Q: What does HSE06 hybrid DFT give for tetragonal CeTh2O6 in I4/mmm?
A: The computed E_g is 3.39 eV.

Task: estimate the r²SCAN+rVV10 result for monoclinic BaPTe3 in P2_1/c.
Answer: computed E_g 1.35 eV